With DFT (PBEsol), we obtain for a magnesium dopant on a manganese site (MgMn) in L10 PtMn (1 in 16) a DOS within ~0.4 eV of EF of 0.614 states/eV per atom, a DOS spin polarization near EF of 6.25 %, a net spin magnetic moment per cell of 4.035 μB and a maximum spin magnetic moment on a single atom of 3.568 μB.
Calculations on a tantalum dopant on a niobium site (TaNb) in barium calcium niobium oxide Ba4CaNb3O12 in Im-3m (1 in 6) with DFT (r2SCAN) yield a DOS within ~0.4 eV of EF of 0.268 states/eV per atom.